Calculated properties

r²SCAN run on BaS4SiSr in No. 62 finished: ρ = 3.61 g cm⁻³, ΔE vs. competing phases = 27 meV atom⁻¹, cohesive energy of the solid = 4.75 eV/atom